Calculated properties

Q: What does DD-RSH-CAM give for Re_Zn in zinc-blende ZnSe?
A: The distance from the Re atom to its nearest neighbour, Se (charge 0) is 2.55 Å and the displacement of the Re atom from the lattice site (charge 0) is 0.02 Å.